First-principles data

- rhombohedral ZnSiN2 (No. 160): LDA elastic constant C13 106.7 GPa, elastic constant C33 401.9 GPa, elastic constant C44 76.36 GPa, Poisson's ratio (Hill average) 0.295, longitudinal speed of sound in a polycrystal 8.065 km/s, transverse speed of sound in a polycrystal 4.347 km/s
- tetragonal Pd2RhSc (No. 123): HSE06 elastic constant C13 137.4 GPa, elastic constant C33 234.9 GPa, elastic constant C44 92.13 GPa, Poisson's ratio (Hill average) 0.319, longitudinal speed of sound in a polycrystal 5.180 km/s, transverse speed of sound in a polycrystal 2.669 km/s
- tetragonal ZnAu3 (No. 123): PBEsol elastic constant C13 155.3 GPa, elastic constant C33 163.8 GPa, elastic constant C44 45.56 GPa, Drude plasma energy (mean over directions) 8.496 eV, Drude plasma energy (in the basal plane) 8.509 eV, Drude plasma energy (along c) 8.471 eV
- tetragonal AlCaSr2 (No. 123): PBEsol elastic constant C13 16.07 GPa, elastic constant C33 26.28 GPa, elastic constant C44 18.49 GPa, Drude plasma energy (mean over directions) 3.125 eV, Drude plasma energy (in the basal plane) 3.164 eV, Drude plasma energy (along c) 3.047 eV
- Ba3FeNb2O9 (P-3m1): PBEsol elastic constant C13 95.14 GPa, elastic constant C33 277.6 GPa, elastic constant C44 74.28 GPa, largest spin moment on one atom 3.588 μB, Poisson's ratio (Hill average) 0.279, longitudinal speed of sound in a polycrystal 6.310 km/s
- MgZnCdBeSe4 (I-4): PBEsol elastic constant C13 49.29 GPa, elastic constant C33 75.53 GPa, elastic constant C44 33.00 GPa, Poisson's ratio (Hill average) 0.321, longitudinal speed of sound in a polycrystal 4.389 km/s, transverse speed of sound in a polycrystal 2.253 km/s
- hexagonal Zr2Ta (No. 191): HSE06 elastic constant C13 58.48 GPa, elastic constant C33 305.0 GPa, elastic constant C44 42.69 GPa, Poisson's ratio (Hill average) 0.341, longitudinal speed of sound in a polycrystal 4.432 km/s, transverse speed of sound in a polycrystal 2.178 km/s
- In2SnSb (R3m): PBEsol elastic constant C13 44.19 GPa, elastic constant C33 65.17 GPa, elastic constant C44 19.00 GPa, Drude plasma energy (mean over directions) 6.293 eV, Drude plasma energy (in the basal plane) 5.122 eV, Drude plasma energy (along c) 8.145 eV
- tetragonal B5N4Sb (No. 82): PBEsol elastic constant C13 136.3 GPa, elastic constant C33 496.3 GPa, elastic constant C44 246.6 GPa, Poisson's ratio (Hill average) 0.169, Vickers hardness (empirical estimate) 31.37 GPa, longitudinal speed of sound in a polycrystal 10.32 km/s
- rhombohedral HfK2I6 (No. 148): rVV10 elastic constant C13 10.81 GPa, elastic constant C33 23.51 GPa, elastic constant C44 2.49 GPa, Poisson's ratio (Hill average) 0.421
- NaCuMgSnSe4 (I-4): PBEsol elastic constant C13 38.10 GPa, elastic constant C33 61.05 GPa, elastic constant C44 11.25 GPa, Poisson's ratio (Hill average) 0.384, longitudinal speed of sound in a polycrystal 3.701 km/s, transverse speed of sound in a polycrystal 1.608 km/s
- rhombohedral AuRb2Cl (No. 166): PBEsol elastic constant C13 11.41 GPa, elastic constant C33 20.50 GPa, elastic constant C44 10.92 GPa, Poisson's ratio (Hill average) 0.296, longitudinal speed of sound in a polycrystal 2.241 km/s, transverse speed of sound in a polycrystal 1.206 km/s